Computed values

When thermal ALD of Mo on Mo(110) using MoBr₄ and CH₃CH₂OH (doses: 10 Pa for 2 s then 100 Pa for 10 s, with 5 s purges) is calculated with a mean-field microkinetic model on optB88-vdW//rev-vdW-DF2 (worse than guessing on published processes) (remark: this model missed its lab check; no growth of Mo, with solid MoBr2 favoured; that may be false, as this functional puts deposition too far uphill), the net Mo gain per ALD cycle at a substrate temperature of 100 °C is 0.00 atoms/nm².